Calculated properties

HSE06+TS (on r²SCAN+rVV10's structures) run on 2H-WS2 in P63/mmc, scheme: MBD-FI, parts: layers finished: exfoliation energy from HSE06 with the Tkatchenko–Scheffler correction = 34.6 meV/Å^2
HSE06+TS (on r²SCAN+D4's structures) run on Sb4As2Te3 in P-3m1, #164, scheme: MBD-FI, parts: layers finished: exfoliation energy from HSE06 with the Tkatchenko–Scheffler correction = 18.0 meV/Å^2